Simulation summary

r2SCAN gives the (11-20) surface of In3As2Sb [P3m1] (8.8 Å film) an IP of 5.00 eV.
PBEsol gives a (010)-oriented surface of Pt<sub>3</sub>Ge [C2/m] (3.9 Å film) an E<sub>surf</sub> of 2.02 J/m^2.
PBEsol gives substitutional Hf on the Zr site (HfZr) in Co<sub>2</sub>Zr [Fd-3m] (12.5% Hf) a near-Fermi-level density of states (DOS, window half-width ≈ 0.4 eV) of 1.244 states/eV per atom.
LDA gives Co<sub>2</sub>CaO<sub>4</sub> [Cmcm] a lattice parameter a of 2.897 Å, a b lattice parameter of 9.328 Å and a lattice constant c of 9.346 Å.
HSEsol gives the (11-20) surface of Hg2SSe [P3m1] (8.5 Å film) an IP of 6.14 eV.
PBE+D3(BJ) gives VHf<sub>2</sub>Se<sub>6</sub> [C2/m] a mean interlayer d-spacing of 6.026 Å.
PBEsol predicts that a (10-10)-oriented surface of alpha-tantalum hemicarbide (13.4 Å film) has an E<sub>surf</sub> of 3.96 J/m^2.
HSE06 predicts that a (11-20)-oriented surface of ordered In<sub>0.25</sub>Ga<sub>0.5</sub>Sc<sub>0.25</sub>N [P3m1] (8.4 Å film) has a conduction band minimum below the vacuum level of 3.15 eV.
PBEsol gives a (11-20)-oriented surface of WTaN<sub>2</sub> [P-6m2] (8.7 Å film) a work function of 4.52 eV.
PBEsol gives substitutional Ga on the Al site (GaAl) (next to 1 As and 3 P) in ordered AlP<sub>0.5</sub>As<sub>0.5</sub> [R3m] (1 in 14) a computed maximum gap around the Fermi energy of 1.268 eV and a computed energy of the lowest unoccupied state relative to the highest occupied state of 1.268 eV.
r2SCAN+D3(BJ) predicts that a sheet of 2H-SnS2 [P-3m1] (4 layers) has a computed electronic band gap of 1.73 eV. When SnS2 (P-3m1) is measured, the band gap is 2.27 eV (monolayer).
LDA gives HfCaNP [R3m] a near-Fermi-level density of states (DOS, window half-width ≈ 0.2 eV) of 0.165 states/eV per atom and a mean Fermi velocity ⟨v<sub>F</sub>⟩ of 5.804 10⁵ m/s.
r2SCAN gives ordered Na<sub>0.5</sub>Li<sub>0.5</sub>AlO<sub>2</sub> [C222<sub>1</sub>] a v<sub>L</sub> (polycrystal) of 7.531 km/s, a polycrystalline transverse sound velocity of 4.156 km/s and a Debye temperature from elastic constants of 610.8 K.
PBE gives CuPt-ordered GaAlAs2 [R3m] a lattice parameter a of 4.076 Å, a lattice constant c of 19.77 Å, a calculated density of 4.319 g/cm3, a mean distance to the closest neighbouring atom of 2.482 Å and an average distance d<sub>avg</sub> from As to the 4 nearest atoms of 2.488 Å.
PBE gives a (11-20)-oriented surface of ordered Mg<sub>0.5</sub>Cd<sub>0.25</sub>Zn<sub>0.25</sub>O [P3m1] (8.4 Å film) an E<sub>surf</sub> of 0.92 J/m^2.
r2SCAN predicts that a neutral Al-on-Cu antisite in PtNiCuAl3 [P4mm] (24-atom cell) has a near-Fermi-level density of states (DOS, window half-width ≈ 0.4 eV) of 0.291 states/eV per atom.
r2SCAN predicts that neutral Si on the Sn site (SiSn) (next to 4 Sn) in ordered Si<sub>0.5</sub>Sn<sub>0.5</sub> [P3m1] (24-atom cell, Si-rich) (remark: doubtful: it includes the strain energy of another functional's geometry) has a formation energy of 0.17 eV.
AM05 gives a neutral Si vacancy defect (VSi) (next to 3 Si and 1 Sn) in ordered Sn<sub>0.125</sub>Si<sub>0.875</sub> [P-43m] (32-atom cell, Si-rich) (remark: doubtful: it includes the strain energy of another functional's geometry) a formation energy of 2.58 eV.
PBEsol predicts that a (11-20)-oriented surface of PdRb<sub>2</sub>C<sub>2</sub> [P-3m1] (8.0 Å film) has an E<sub>surf</sub> of 0.35 J/m^2.
PBE gives GeTiO<sub>3</sub> [R-3] a maximum zone-centre vibrational frequency of the computational cell of 665.0 cm^-1.
PBE+D3(BJ) gives a (11-20)-oriented surface of ordered Na<sub>0.5</sub>Li<sub>0.5</sub>Cl [R-3m] (11.3 Å film) an IP of 6.50 eV.
PBE+D3(BJ) predicts that a (110)-oriented surface of zincblende gallium bismuthide [F-43m] (13.4 Å film) (remark: doubtful) has a near-Fermi-level density of states (DOS, window half-width ≈ 0.2 eV) of 0.050 states/eV per atom.
PBE+D3(BJ) predicts that a neutral Li interstitial (Li<sub>i</sub>) in phenacite-type germanium nitride (28-atom cell) has a computed maximum gap around the Fermi energy of 2.152 eV and a computed energy of the lowest unoccupied state relative to the highest occupied state of 0.000 eV.
RPBE predicts that a (11-20)-oriented surface of ordered Hg<sub>0.5</sub>Zn<sub>0.5</sub>S<sub>0.5</sub>Se<sub>0.5</sub> [P3m1] (8.1 Å film) (remark: doubtful: it includes the strain energy of another functional's geometry) has an E<sub>surf</sub> of 0.08 J/m^2.